DFT results

DFT-HSE06 predicts that Sr8P5I in I-4 has a calculated band-gap energy of 2.4 eV.
DFT-r2SCAN predicts that AgHgAsS3 in Cc (carriers: holes, per-atom: 0.05) has a SC transition temperature (r2SCAN, hole-doped, 0.05 h⁺/atom) of 8.2 K, an anisotropic T_c at a doping of 0.05 holes per atom (r2SCAN) of 8.5 K, an e-ph coupling parameter for 0.05 doped holes per atom using the r²SCAN functional of 2.05 and a r2SCAN ω_ln for hole doping of 0.05 per atom of 4.1 meV.
DFT-r2SCAN predicts that LiLa(CN2)2 in P2_1/m has a mass density of 3.67 g/cm^3, a signed distance to the hull of all other phases (positive above) of -4 meV per atom and a crystal binding energy relative to isolated atoms of 5.86 eV/atom.
HSE06+D3 predicts that ilmenite-type TlSbO3 has a magnetic moment of 0.0 μ_B/atom.
DFT-r2SCAN predicts that Ba6PtCu in R-3 has a shear elastic modulus of 7 GPa and an E of 18 GPa.
DFT-r2SCAN gives Ti3ON in Imm2 (spin-orbit: if heavy) an electrical resistivity due to phonon scattering at 300 K in the direction of highest conductivity (r²SCAN plus any spin-orbit coupling correction) of 29.39 μΩ-cm, a r2SCAN electrical resistivity anisotropy ratio (max/min, including any SOC correction) of 3.12, an electrical resistivity due to phonon scattering at 77 K in the Ziman approximation, using r2SCAN with any correction for spin-orbit interaction of 5.85 μΩ-cm, a d ln ρ_e-ph/dT at T = 300 K (r2SCAN, SOC-corrected where applicable) of 0.406 % per K, an electron Drude lifetime τ_D at T = 300 K from r2SCAN, with spin–orbit correction if any of 6.6 fs and a r²SCAN intraband plasma frequency with spin-orbit coupling correction, if any of 3.73 eV.
Meep, on r2SCAN gives Cd17Tl2 in R-3m a polarization extinction ratio (PER) of the wire grid at 248 nm of 8.8 dB and a wire-grid transmittance T at λ = 248 nm of 41 %.
As measured, CaCrO4 (I41/amd) has a formation enthalpy of -2.382 eV/atom (298.15 K). DFT-r2SCAN gives zircon-type CaCrO4 a formation energy from the elements of -2.5 eV/atom.
r2SCAN+U predicts that the (10-1) Ca2MnSnO6 surface in P2_1/c has a specific surface energy of 1.4 J m-2.
DD-r2SCANH with spin-orbit coupling gives CuGaBr4 in P-42c an offset of the lowest direct gap above the band gap computed with DD-r²SCANH of 0.00 eV.
DFT-HSE06 predicts that ZrGe2O6 in P42/mnm has a calculated band-gap energy of 4.5 eV.
DFT-r2SCAN gives LuIr7 in Fm-3m a magnetic moment of 0.0 μ_B/atom.
r2SCAN+rVV10 predicts that laitakarite (Bi4Se3) in R-3m has an incompressibility of 38 GPa.
Measurements on the (110) surface of ZnSe (F-43m) find a surface energy of 0.6 J/m² ((110) face, fracture energy, fracture experiments). DFT-r2SCAN gives the (110) surface of zinc-blende ZnSe in F-43m a specific surface energy of 0.4 J m-2.
DFT-r2SCAN predicts that La3Ta2N6 in I4/mmm has a mass density of 8.57 g/cm^3, a signed distance to the hull of all other phases (positive above) of -150 meV per atom, a crystal binding energy relative to isolated atoms of 6.77 eV/atom and a N(E_F) of 0.16 per eV per atom.
r2SCAN+U with independent particles and r2SCAN+U's gap, where absorption reaches 1 per μm gives CuV2O6 in P-1 (remark: by direct transitions alone, 0.16 eV above the indirect gap) an optical absorption edge taken at α = 1 μm⁻¹ of 1.62 eV.
DFT-r2SCAN gives Tl2Ir2O7 in Fd-3m a maximum on-site magnetic moment of 0.45 μ_B, a saturation magnetic polarisation J_s of 0.17 T, an abs((N_↑ − N_↓)/(N_↑ + N_↓)) at E_F of 97 % and a lowest energy among non-FM spin configurations, referenced to FM of 8 meV per magnetic atom.
G₀W₀@r2SCAN predicts that Al4CO4 in Cmc2_1 has a calculated smallest vertical QP gap minus fundamental QP gap (G₀W₀ without e–h interaction) of 0.16 eV.
DFT-r2SCAN predicts that the (111) surface of Sr2Zn3O5 in Amm2 (remark: may be polar) has a specific surface energy of 0.8 J m-2.
r2SCAN+rVV10 gives Ga4GeSb2Te in I-42m a largest principal value of the r2SCAN BTE lattice thermal conductivity tensor at 300 K of 14.04 W/mK.
DFT-r2SCAN predicts that Li3Nb3TeO12 in R3 has a high-frequency dielectric constant ε_∞ (r2SCAN) of 4.96.
r2SCAN, intrinsic part, bands filled at 300 K gives RbPtAg in Pc a SHC for spin along the spin-current direction (r2SCAN) of 607 ħ/e S/cm and a spin-Hall conductivity (SHC) at the r²SCAN level of 358 ħ/e S/cm.
r2SCAN+DMFT at 600 K with a fixed double counting predicts that Th2Mn2C3 in C2/m (double counting: fixed, bands: r2scan, kelvin: 600) (remark: with mostly assumed scattering) has a paramagnetic DMFT electronic thermal conductivity at 600 K of 11.0 W/mK.
r2SCAN+rVV10 gives Pd3Pb2Sb in P6_3/mmc a magnetic moment of 0.0 μ_B/atom.
DFT-r2SCAN predicts that Nb3Cr3N in Fd-3m has an incompressibility of 214 GPa.
r2SCANh predicts that Sr6CdSn(BO3)6 in R-3 has an atomic volume of 12 Å³/atom.
DFT-r2SCAN gives Sc10Tl4O3 in I4/mmm a formation energy from the elements of -1.4 eV/atom.
optB86b-vdW gives HfTaSe in P4/nmm a formation energy from the elements of -0.8 eV/atom.
DFT-r2SCAN predicts that Tb5SnTe5 in C2/m has a room-temperature resistivity of 35 μΩ-cm.
r2SCAN+rVV10 gives α-Bi2O3 in P2_1/c a largest longitudinal-mode acousto-optic figure of merit of 43.19 10⁻¹⁵ s³/kg, a maximum n⁷p²/(ρv) for Brillouin scattering of 931 10⁻⁹ m² s/kg, a pressure coefficient of the mean refractive index of 18.10 10⁻³ per GPa and a largest stress-optical coefficient of 20.9 per TPa.
DFT-r2SCAN predicts that Li4Sn3V5O16 in P1 has a magnetic moment of 0.0 μ_B/atom.
DFT-r2SCAN predicts that cubic AlAs has a largest principal value of the r2SCAN BTE lattice thermal conductivity tensor at 300 K of 101.92 W/mK.